Relaxed structures from a DFT study of the reaction CH3CH2OH* → CH2CH2OH* + H* on Mo(110) precovered with 4.5 N(CH3)2 per nm²

They can include metastable forms and reference structures, such as a clean host or a free molecule. Learned potentials proposed many of the starting structures, and made any amorphous part.

A slab (C10H30Mo64N5), relaxed in rev-vdW-DF2 with the first 32 atoms held:
109
Lattice="10.9074 0 0 -3.6358 10.2836 0 0 0 25" pbc="T T F"
Mo 0 0 6
Mo 2.727 0 6
Mo 5.454 0 6
Mo 8.181 0 6
Mo -0.909 2.571 6
Mo 1.818 2.571 6
Mo 4.545 2.571 6
Mo 7.272 2.571 6
Mo -1.818 5.142 6
Mo 0.909 5.142 6
Mo 3.636 5.142 6
Mo 6.363 5.142 6
Mo -2.727 7.713 6
Mo 0 7.713 6
Mo 2.727 7.713 6
Mo 5.454 7.713 6
Mo 0.909 1.285 8.226
Mo 3.636 1.285 8.226
Mo 6.363 1.285 8.226
Mo 9.089 1.285 8.226
Mo 0 3.856 8.226
Mo 2.727 3.856 8.226
Mo 5.454 3.856 8.226
Mo 8.181 3.856 8.226
Mo -0.909 6.427 8.226
Mo 1.818 6.427 8.226
Mo 4.545 6.427 8.226
Mo 7.272 6.427 8.226
Mo -1.818 8.998 8.226
Mo 0.909 8.998 8.226
Mo 3.636 8.998 8.226
Mo 6.363 8.998 8.226
Mo 1.789 2.586 10.45
Mo 7.257 2.585 10.445
Mo -1.803 5.128 10.445
Mo 3.664 5.127 10.45
Mo 4.51 2.602 10.486
Mo 9.965 2.597 10.472
Mo 0.944 5.111 10.486
Mo 6.396 5.116 10.472
Mo -0.023 7.727 10.459
Mo 2.698 7.742 10.481
Mo 5.448 7.728 10.451
Mo 8.165 7.72 10.456
Mo -3.63 10.269 10.451
Mo -0.88 10.255 10.481
Mo 1.841 10.27 10.459
Mo 4.56 10.277 10.456
Mo 0.921 1.265 12.537
Mo 3.632 1.288 12.53
Mo 6.347 1.286 12.528
Mo 9.077 1.273 12.541
Mo -0.893 6.428 12.528
Mo 1.821 6.426 12.53
Mo 4.533 6.448 12.537
Mo 7.285 6.441 12.541
Mo 6.363 8.998 12.614
Mo 5.454 3.828 12.683
Mo 0 3.886 12.684
Mo -1.834 9.044 12.697
Mo 3.652 8.953 12.697
Mo 2.727 3.856 12.895
Mo 8.181 3.857 12.867
Mo 0.909 8.999 12.9
N 1.165 3.621 14.504
N 4.289 4.096 14.504
N -0.65 8.813 14.506
N 2.469 9.188 14.507
H 1.135 1.446 14.638
H 4.307 6.271 14.635
H 6.279 1.067 14.663
H -0.824 6.652 14.665
N 8.181 3.859 14.894
H 3.097 0.571 15.039
H 2.356 7.148 15.044
H 4.313 2.056 15.057
H 1.144 5.662 15.053
H 8.673 1.814 15.158
H 7.693 5.904 15.156
C 6.317 0.134 15.27
C 1.047 2.369 15.256
C 4.409 5.349 15.253
C -0.861 7.585 15.272
C 4.45 3.042 15.515
C 1.007 4.677 15.513
C 2.571 8.118 15.507
C -0.752 9.885 15.504
C 8.386 2.702 15.746
C 7.978 5.017 15.745
H 7.308 0.11 15.759
H 0.077 2.308 15.776
H 5.382 5.418 15.763
H -1.852 7.609 15.761
H 3.589 8.079 15.944
H -1.769 9.924 15.943
H 1.849 2.274 16.012
H 5.46 3.075 15.967
H -0.002 4.646 15.968
H 3.613 5.442 16.017
H 5.544 0.271 16.053
H -0.088 7.449 16.055
H 7.472 2.459 16.328
H 3.718 3.169 16.337
H 1.742 4.551 16.334
H 8.892 5.259 16.326
H 1.857 8.289 16.337
H -0.036 9.718 16.334
H 9.185 2.9 16.49
H 7.179 4.821 16.488
